compound & symmetry & method & bulk modulus K [GPa] \\
\hline
F$_{12}$FeSb$_2$ & P$\bar{1}$ & r2SCAN+U+rVV10 & 27 \\
ErNiB4 & I4/mmm & r²SCAN & 201 \\
Sr6Al7O16 & I-43d & r²SCAN & 100 \\
LaNiRhGaSb & P4/nmm & r²SCAN & 118 \\
IrLa$_2$Pt & P$\bar{3}$m1 & r²SCAN & 94 \\
half-Heusler HfPtSn & - & r²SCAN & 153 \\
Co$_4$La$_3$Ni$_2$ & C2/m & r²SCAN & 85 \\
YSc3Al8 & P3m1 & r²SCAN & 92 \\